| formula | case | theory | remark | result |
|---|---|---|---|---|
| amorphous InGaZnO4 of low density (5.53 g/cm³) | O atom (bonded to 1 In, 2 Ga and 1 Zn at 1.88 to 2.23 Å), defect-free, quenched sample 2 | r2SCAN with semicore states | such values missed their lab check; a learned potential made the glass | ¹⁷O quadrupolar coupling constant C_Q 2.92 MHz |
| amorphous oxide with a metal composition of In:Ga:Zn = 2:1:1 | O atom (bonded to 1 In, 1 Ga and 2 Zn; 2.80 Å from the defect) at an O vacancy holding one H (charge -1; as H on metal; the missing O was bonded to 2 In and 1 Ga; nearest metals In at 1.9 Å, Ga at 2.1 Å, In at 2.3 Å, Zn at 2.7 Å and Zn at 3.2 Å) | LAK on r2SCAN geometries | such values missed their lab check; a learned potential made the glass; it may ionize in a larger cell; metals trap two of the electrons, and in HSE06 such forms are almost never as stable as charge +1; the sign means little, as η is near 1 | ¹⁷O quadrupolar coupling constant C_Q -0.99 MHz |
| amorphous oxide with a metal composition of In:Ga:Zn = 1:1:4 | O atom (bonded to 1 In and 2 Zn; 2.59 Å from the defect) at interstitial H (charge -1; as H on metal; nearest metals Zn at 1.7 Å, Zn at 1.7 Å, In at 2.8 Å, Ga at 3.0 Å and Zn at 3.4 Å) | r2SCAN | such values missed their lab check; a learned potential made the glass; usually not the lowest form at this charge | ¹⁷O quadrupolar coupling constant C_Q 4.02 MHz; quadrupolar asymmetry 0.33 |
| amorphous oxide with a metal composition of In:Ga:Zn = 1:3:2 | O atom (bonded to 4 Zn at 1.93 to 2.05 Å), quenched sample no. 2, free of defects | HSE06 on r2SCAN geometries | such values missed their lab check; a learned potential made the glass | ¹⁷O quadrupolar coupling constant C_Q -2.08 MHz |
| amorphous In-Zn oxide (In:Zn = 1:1) | O atom (bonded to 3 In and 1 Zn; 3.63 Å from the defect) at an O vacancy (charge 0; the missing O was bonded to 4 In; nearest metals In at 1.7 Å, In at 2.2 Å, In at 2.3 Å, In at 2.6 Å and Zn at 3.1 Å) | LAK on r2SCAN geometries | such values missed their lab check; a learned potential made the glass; includes a lasting rearrangement of the glass | ¹⁷O quadrupolar coupling constant C_Q 2.19 MHz |
| amorphous Ga-Zn-O with Ga:Zn = 5:1 | O atom (bonded to 3 Ga and 1 Zn; 2.57 Å from the defect) at an O vacancy (charge 0; the missing O was bonded to 3 Ga; nearest metals Ga at 1.4 Å, Ga at 1.5 Å, Ga at 2.1 Å, Ga at 3.2 Å and Ga at 3.3 Å) | r2SCAN | such values missed their lab check; a learned potential made the glass | ¹⁷O quadrupolar coupling constant C_Q 1.36 MHz; quadrupolar asymmetry 0.83 |
| amorphous In-Ga-O with In:Ga = 1:1 | O atom (bonded to 2 In and 1 Ga; 2.71 Å from the defect) at interstitial H (charge +1; as a hydroxyl; nearest metals In at 2.6 Å, Ga at 2.8 Å, In at 2.8 Å, Ga at 3.0 Å and Ga at 3.0 Å) | LAK on r2SCAN geometries | such values missed their lab check; a learned potential made the glass | ¹⁷O quadrupolar coupling constant C_Q 3.75 MHz |
| In2O3 in the amorphous phase | O atom (bonded to 3 In; 3.92 Å from the defect) at interstitial H (charge -1; as H on metal; nearest metals In at 2.0 Å, In at 2.0 Å, In at 2.6 Å, In at 2.8 Å and In at 3.4 Å) | LAK on r2SCAN geometries | such values missed their lab check; a learned potential made the glass; usually not the lowest form at this charge | ¹⁷O quadrupolar coupling constant C_Q 5.26 MHz |